orthorhombic manganese disulfide (space group Pnnm) / r²SCAN+rVV10 / calculated density 3.56 g/cc / energy relative to the most stable decomposition products 88 meV per atom / E_coh 3.91 eV atom⁻¹ / total density of states (TDOS) at EF 0.03 per eV per atom; vs measured: MnS2 (Pa-3): density 3.46 g/cm³
rhombohedral Bi3Li4MgSc (space group R3m) / r²SCAN+rVV10 / calculated density 5.96 g/cc / energy relative to the most stable decomposition products 34 meV per atom / E_coh 2.85 eV atom⁻¹
tetragonal F4O2SrTi2 (space group I4/mmm) / DFT-r2SCAN / calculated density 4.29 g/cc / energy relative to the most stable decomposition products -10 meV per atom / E_coh 5.95 eV atom⁻¹ / total density of states (TDOS) at EF 0.26 per eV per atom
orthorhombic Fe2NiS4 (space group Imma) / DFT-r2SCAN / calculated density 4.20 g/cc / energy relative to the most stable decomposition products -6 meV per atom / E_coh 4.22 eV atom⁻¹ / total density of states (TDOS) at EF 0.17 per eV per atom
orthorhombic Ag5Fe3In2S10 (space group Pmm2) / DFT-r2SCAN / calculated density 4.69 g/cc / energy relative to the most stable decomposition products 32 meV per atom / E_coh 3.60 eV atom⁻¹
cubic F6InNaTl2 (space group Fm-3m) / r²SCAN+rVV10 / calculated density 6.94 g/cc / energy relative to the most stable decomposition products -40 meV per atom / E_coh 3.95 eV atom⁻¹
kuramite Cu3S4Sn / DFT (LDA) / calculated density 5.00 g/cc / total density of states (TDOS) at EF 0.42 per eV per atom; vs measured: density 4.56 g/cm³ (kuramite)
trigonal CsF3Tl2 (space group P-3m1) / DFT-r2SCAN / calculated density 7.11 g/cc / energy relative to the most stable decomposition products 52 meV per atom / E_coh 3.41 eV atom⁻¹
Li5Cr3O8 (space group P1) / r²SCAN+U / calculated density 3.94 g/cc
monoclinic Fe3Rb2Te4 (space group P2) / r²SCAN+rVV10 / calculated density 5.25 g/cc / E_coh 3.47 eV atom⁻¹
tetragonal Fe3Ta (space group P-4m2) / DFT-r2SCAN / calculated density 11.03 g/cc / energy relative to the most stable decomposition products 1 meV per atom / E_coh 5.55 eV atom⁻¹ / total density of states (TDOS) at EF 0.67 per eV per atom
orthorhombic strontium zirconate (space group Imma) / r²SCAN+U / calculated density 5.41 g/cc / energy relative to the most stable decomposition products -34 meV per atom; vs measured: SrZrO3 (Pnma): density 5.45 g/cm³
orthorhombic antimony trioxide (space group Pnma) / DFT-PBE / calculated density 4.71 g/cc / energy relative to the most stable decomposition products 4 meV per atom / E_coh 4.23 eV atom⁻¹; vs measured: Sb2O3 (phase not stated): cohesive energy 4.14 eV per atom (heats of formation); Sb2O3 (valentinite, Pccn): density 5.76 g/cm³
tetragonal vanadium antimonate (space group I4_1md) / DFT-r2SCAN / calculated density 5.96 g/cc / E_coh 5.17 eV atom⁻¹; vs measured: VSbO4 (P42/mnm): density 5980 kg/m³
triclinic CoMn2NaO6 (space group P1) / r²SCAN+U / calculated density 4.03 g/cc / energy relative to the most stable decomposition products 7 meV per atom
Na2TlVSe4 (space group I-42m) / r²SCAN+rVV10 / calculated density 4.98 g/cc / energy relative to the most stable decomposition products 2 meV per atom / E_coh 3.47 eV atom⁻¹